{"compound": "Y6P3Te2S", "space_group": "C2/m", "method": "vdW-DF3-opt1", "mean density of states in a window of roughly ±0.4 eV centred on EF [states/eV per atom]": 0.343, "ΔE_mix vs. R-3m Y2PTe and R-3m Y2PS [meV atom⁻¹]": 30.93}